formula	space group	case	functional	remark	result
PtCaN	P4₂/mmc	neutral N interstitial, supercell size: 24 atoms	rSCAN	-	DOS within ~0.4 eV of E_F 0.316 states/eV per atom
Al₅Fe₆Mn	Cmmm	-	BLYP	-	DOS within ~0.4 eV of E_F 1.153 states/eV per atom; spin polarization near the Fermi level -24.23 %; maximum spin magnetic moment on a single atom 1.829 μB
Al₅Ir₄Ta	P4/mmm	In substitutional on Al (site 2 of 3), 1 of 20 replaced	r²SCAN	-	DOS within ~0.4 eV of E_F 0.246 states/eV per atom
Ni₆Ru₈IrCu	C2/m	-	HSE06	-	DOS within ~0.4 eV of E_F 0.822 states/eV per atom; ΔE_mix vs. P2/m CuRu₄Ni₃ and P2/m IrRu₄Ni₃ 3.698 meV/atom
SrCaCuGe2Si	Fmmm	neutral Ca-on-Sr antisite, 24-atom cell	r²SCAN+D3(BJ)	-	DOS within ~0.4 eV of E_F 0.208 states/eV per atom
SnTiSc₂N	P4/mmm	-	LDA	-	DOS within ~0.4 eV of E_F 0.817 states/eV per atom
Pd₈Pt₂Mg	P1̄	neutral vacant Pt site, supercell size: 33 atoms	BEEF-vdW	-	DOS within ~0.4 eV of E_F 1.296 states/eV per atom
TiTaNb	P3m1	-	BEEF-vdW	-	DOS within ~0.4 eV of E_F 1.477 states/eV per atom
Ga₄CoRu₃La₂	C222	Ir substitutional on Ru (site 2 of 3), 1 of 9 replaced	PBEsol	doubtful: the average over energy may be far from the value at the Fermi level itself, and can even change the other way	DOS within ~0.4 eV of E_F 0.655 states/eV per atom
Mg3Y3RhPd2	P31m	neutral Pd vacancy, 27-atom cell	r²SCAN	-	DOS within ~0.4 eV of E_F 0.703 states/eV per atom
Ge₂BiGaTe₅	R3m	neutral Ge-on-Bi antisite defect, supercell size: 36 atoms	HSE06	doubtful	DOS within ~0.4 eV of E_F 0.236 states/eV per atom
Au6ZnGa	C2/m	-	HSEsol	doubtful	DOS within ~0.4 eV of E_F 0.213 states/eV per atom
SrMg6Ge2	P4/mmm	Bi substituting for Ge, 1 in 8	BEEF-vdW	-	DOS within ~0.4 eV of E_F 0.355 states/eV per atom
Au2Sn3	P63/mmc	neutral Sn vacancy (4-fold site), 40-atom cell	HSE06	-	DOS within ~0.4 eV of E_F 0.363 states/eV per atom
Mn8Ge	I4/mmm	-	HSE06	-	DOS within ~0.4 eV of E_F 0.556 states/eV per atom
In₂Ti₆N	P3̄m1	neutral vacant In site, supercell size: 27 atoms	AM05	-	DOS within ~0.4 eV of E_F 1.261 states/eV per atom